First-principles data

At the r2SCAN+rVV10 level, a free-standing HfO₂ slab (parent phase: polar orthorhombic Pca21, orientation: (100), cation layers: 4) (polarization along c, H₂O adsorbed on both sides, 2 per side per 25 Å² surface cell) (remark: not checked against measurements) shows a mean surface M–(μ_2-O) bond distance of 2.01 angstrom and a mean QTAIM charge of surface O with 2 nearest-neighbour cations of -1.26 e.